[r2SCAN with spin–orbit coupling] molybdenum ditelluride (P-6m2), hole carriers (remark: The undoped crystal's own electrons and holes change the coefficient by 10 μV/K or more up to 10¹⁹ per cm³ at 900 K, and the second set's often at heavier doping and lower temperature too. Those values hang on the gap, and on giving electrons and holes the same relaxation time. r2SCAN usually makes a gap too narrow. HSE06 gives these bands a gap of 1.17 eV): largest ratio of power factor to scattering time at 300 K = 9.7 ×10¹⁰ W/(m K² s), largest ratio of power factor to scattering time at 600 K = 23 ×10¹⁰ W/(m K² s), largest ratio of power factor to scattering time at 900 K = 40 ×10¹⁰ W/(m K² s)
[r2SCAN+rVV10] Ba2Rh2Zn (R-3m): magnetization M = 0.00 μB per atom
[r2SCAN+rVV10 and r2SCAN] 1T-HfS2 (P-3m1): m_pol (holes) = 1.3 m₀
[DFT (r2SCAN)] CoNiPtTa (Pmmm) (remark: The state that began with all its spins parallel has lost its moments, and lies 11 meV per spin above this order in r2SCAN, which is far less than parallel spins do in the model. So its spins don't follow the model, and none of these values can be relied on): Neel temperature = 136 K, mean-field estimate of the ordering temperature = 189 K, spin-wave bandwidth = 159 meV, slowest spin-wave velocity v_sw = 51 km s⁻¹
[DFT (r2SCAN)] Au2GeLaZn (I-4m2): principal EFG component V_zz at the Au site = 11.6 ×10²¹ V/m², EFG asymmetry (Au) = 0.17
[HSE06 with spin–orbit coupling] Zr3Al4C6 (R-3m), holes: largest ratio of power factor to scattering time at 300 K = 0.066 ×10¹⁰ W/(m K² s), largest ratio of power factor to scattering time at 600 K = 0.075 ×10¹⁰ W/(m K² s), largest ratio of power factor to scattering time at 900 K = 0.057 ×10¹⁰ W/(m K² s)
[DFT (r2SCAN)] MnCr2S4 (C2/m): asymptotic Curie temperature = -238 K; vs lab value: Curie-Weiss temperature = -325 K (monoclinic NiAs-defect high-pressure form, Curie-Weiss fit above 150 K)
[r2SCAN with spin–orbit coupling] WS2 (P-6m2) (remark: The undoped crystal's own electrons and holes change the coefficient by 10 μV/K or more up to 10¹⁸ per cm³ at 900 K, and the second set's often at heavier doping and lower temperature too. Those values hang on the gap, and on giving electrons and holes the same relaxation time. r2SCAN usually makes a gap too narrow. HSE06 gives these bands a gap of 1.59 eV): Seebeck coefficient S of the undoped material at 600 K = -190 μV K⁻¹